Simulation summary

Crystal	Symmetry	Case	Theory	Remark	Result
C5TaTi4	I4/m	-	DFT (r2SCAN)	-	lattice constant a 6.892 Å; lattice constant c 4.356 Å
SbTi3	I4/mmm	Pb_Sb, site fraction 1/9	hybrid DFT (HSE06)	-	density of states within about 0.4 eV of the Fermi level 0.581 states/eV per atom; spin polarisation near the Fermi level 14.23 %; net spin moment of the cell 5.564 μB; largest spin moment on one atom 1.341 μB
CdTe4Zn3	P-4m2	Bi_Te (next to 2 Cd and 2 Zn), site fraction 1/16	r2SCAN+rVV10+SOC	doubtful	substitution energy 1.80 eV
NiAgCu5	R3m	-	MACE-MPA-0 (machine-learned potential)	-	volume 12.8 Å³ per atom
Bi2Pd4Sr	I4/mcm	neutral H_i, simulation box of 28 atoms	DFT (r2SCAN)	-	density of states within about 0.4 eV of the Fermi level 0.451 states/eV per atom
MgZr3	R-3m	(11-20) surface, 12.7 Å film	DFT (r2SCAN)	-	surface energy 1.55 J/m²
AuIr2La3Mg3	P31m	neutral Mg_i, 27-atom supercell, referenced to the pure elements	vdW-DF3-opt2	doubtful: it includes the strain energy of another functional's geometry	formation energy 2.99 eV
CdS3Zn2	P63mc	-	DD-PBE0	-	calculated widest gap near the Fermi level 2.853 eV; calculated gap between filled and empty levels 2.853 eV
Ge5Si2Sn	Amm2	neutral V_Ge (site 3 of 4), 32-atom supercell, referenced to the pure elements	hybrid DFT (HSE06)	doubtful: it includes the strain energy of another functional's geometry	formation energy 1.81 eV
Ag6O6Te	R-3	neutral V_Ag, simulation box of 26 atoms	DFT-PBEsol	doubtful	net spin moment of the cell 0.273 μB; largest spin moment on one atom 0.021 μB
CdS3Te2Zn4	Imm2	(010) facet, 8.1 Å thin film	DFT (r2SCAN)	-	electron affinity 3.71 eV
Al4MoRh6W	I4/mmm	-	DFT (r2SCAN)	-	density of states within about 0.4 eV of the Fermi level 0.378 states/eV per atom; shear modulus (Hill average) 140.2 GPa; Young's modulus (Hill average) 352.9 GPa; energy of mixing from WRh3Al2 and MoRh3Al2 in the P4/mmm structure -1.643 meV/atom; Poisson's ratio (Hill average) 0.259; longitudinal speed of sound in a polycrystal 6.495 km/s